First-principles data

## MoO2Br2* → MoOBr2* + O* on the Si-terminated (10-11) surface of hexagonal MoSi2
r2SCAN+rVV10//rev-vdW-DF2 results
remark: this method puts whole depositions too far uphill
surface reaction energy ΔE, each adsorbate in its own cell: -0.44 eV

## bond-breaking step that turns adsorbed Al(CH3)I into adsorbed Al(CH3) plus iodine adatom on Al/Sc-terminated Al3Sc(111)
rev-vdW-DF2 results
remark: this method puts whole depositions too far uphill
surface reaction energy ΔE, each adsorbate in its own cell: -0.13 eV

## surface-fluorinated α-Al2O3(0001), 15.3 F nm⁻², ligand transfer F* + Al(CH3)3 → CH3* + AlF(CH3)2, which hands CH3 to a top Al atom (originally bonded to 3 O and 3 F), simulation cell with a 1.37 nm² cross-section parallel to the surface
HSE06-D3(BJ)//r2SCAN+rVV10 results
remark: not checked against measurements; a surface atom is also pulled from its site
reaction energy before product desorption, relative to the separated reactants: 0.31 eV

## PSG with a 1:8 P:Si atomic ratio (modeled as Si32P4O74), reaction Si-O + H2O → Si-OH + H-O of one molecule with one Si-O bond, minimum encountered when sampling such bonds
r2SCAN+rVV10 results
remark: this method missed its lab check on reaction energies; the glass is a bond-switching model
ΔrE relative to the infinitely separated molecule and glass, negative if exoergic: -0.87 eV

## H-covered Ge(001)-2×1, strained by +1.5% in its plane, reaction H* + H* → H2(g) (recombinative desorption) at the two atoms of one dimer (Ge-H and Ge-H), 2.64 nm² cell
r2SCAN+rVV10 results
remark: not checked against measurements
energy of reaction to the separated products: 1.40 eV
energy of reaction to the adsorbed products (desorption not included): 1.35 eV
product desorption energy: 0.05 eV

## HCl* dissociation into Cl* and H* on O-covered Ir(111) (5.8 O atoms nm⁻²), 1.03 nm² of surface per periodic cell
optB88-vdW//rev-vdW-DF2 results
remark: not checked against measurements; an adsorbed state may be short-lived
surface reaction energy ΔE, each adsorbate in its own cell: -0.66 eV

## amorphous SiO2 with 4.1 OH per nm², reaction O-H* + Ru(tmm)(CO)3 → O-Ru(CO)3(tmm·H)* (Ru(tmm)(CO)3 = tricarbonyl(trimethylenemethane)ruthenium) at a full inhibitor layer of butyl(dimethylamino)dimethylsilane (bound by SiMe2(nBu)(NMe2) + H* → SiC6H15* + C2H7N; 2.1 per nm²), less one molecule per cell,, 1.45 nm² cell
rev-vdW-DF2//r2SCAN+rVV10 results
remark: not checked against measurements; one patch of a glass that a learned potential made; the slab has a lower form
reaction energy with the products still adsorbed, referenced to the separated reactants: -0.45 eV

## bare Mo(110), reaction MoO2Cl2 → MoO2Cl* + Cl* at a full inhibitor layer of 1,2,4-triazole (bound by triazole → C2H3N3*; 2.6 per nm²), less one molecule per cell,, 1.54 nm² cell
optB88-vdW//r2SCAN+rVV10 results
remark: not checked against measurements
reaction energy with the products still adsorbed, referenced to the separated reactants: -4.61 eV